Computed values

formula; symmetry; case; functional; remark; result
α-GaN; -; Cu(i) defect, ground-state configuration in each charge state; HSE06 hybrid DFT; not checked against measurements; "ΔE_f (q = +1, E_F = E_VBM) at a hydrostatic volume change ΔV/V_0 = -1.5% 204 meV; ΔE_f (q = +1, E_F = E_VBM) at a hydrostatic volume change ΔV/V_0 = +1.5% -196 meV; ΔE_form (-2% biaxial strain, (001) plane, q = +1, E_F at VBM) 508 meV; ΔE_form (+2% biaxial strain, (001) plane, q = +1, E_F at VBM) -333 meV; change in defect formation energy at -1% strain under uniaxial stress along [100], charge state +1, Fermi level at the VBM 120 meV; change in defect formation energy at +1% strain under uniaxial stress along [100], charge state +1, Fermi level at the VBM -47 meV"
wurtzite AlN; P63mc; B on Al's site next to Mg on Al's site, in its lowest form at each charge; HSE06 hybrid DFT; not checked against measurements; "ΔE_f (q = -1, E_F = E_VBM) at a hydrostatic volume change ΔV/V_0 = -1.5% -110 meV; ΔE_f (q = -1, E_F = E_VBM) at a hydrostatic volume change ΔV/V_0 = +1.5% 102 meV; ΔE_form (-2% biaxial strain, (001) plane, q = -1, E_F at VBM) -18 meV; ΔE_form (+2% biaxial strain, (001) plane, q = -1, E_F at VBM) -52 meV; change in defect formation energy at -1% strain under uniaxial stress along [100] for charge state -1, most favorable orientation, Fermi level at the VBM -6 meV; change in defect formation energy at +1% strain under uniaxial stress along [100] for charge state -1, most favorable orientation, Fermi level at the VBM -23 meV"
4H-SiC; -; O(i)–B(C) pair, ground-state configuration in each charge state; HSE06 hybrid DFT; not checked against measurements; "ΔE_f (q = +2, E_F = E_VBM) at a hydrostatic volume change ΔV/V_0 = -1.5% 258 meV; ΔE_f (q = +2, E_F = E_VBM) at a hydrostatic volume change ΔV/V_0 = +1.5% -250 meV; ΔE_form (-2% biaxial strain, (001) plane, q = +2, E_F at VBM) 837 meV"
monoclinic HfO2; P21/c; Na on Hf's site, in its lowest form at each charge; HSE06 hybrid DFT; not checked against measurements; "ΔE_f (q = -3, E_F = E_VBM) at a hydrostatic volume change ΔV/V_0 = -1.5% 190 meV; ΔE_f (q = -3, E_F = E_VBM) at a hydrostatic volume change ΔV/V_0 = +1.5% -162 meV; ΔE_form (-2% biaxial strain, (001) plane, q = -3, E_F at VBM) 551 meV; ΔE_form (+2% biaxial strain, (001) plane, q = -3, E_F at VBM) -476 meV; change in defect formation energy at -1% strain under uniaxial stress along [100], charge state -3, Fermi level at the VBM 163 meV; change in defect formation energy at +1% strain under uniaxial stress along [100], charge state -3, Fermi level at the VBM -168 meV"